Calculated properties

I-42d AgAlTe₂(101) on an I-42m Zr₃GeO₈(101) substrate | r2SCAN+rVV10 with HSE06 band edges | band offset VBM(film) − VBM(substrate): 3.28 eV | band offset CBM(film) − CBM(substrate): -0.47 eV
Fm-3m LaSb(100) deposited on P3₁21 Te(10-10) | r2SCAN+rVV10 | minimum atom–atom distance between film and substrate: 2.79 Å | interface dipole (ID): -0.96 eV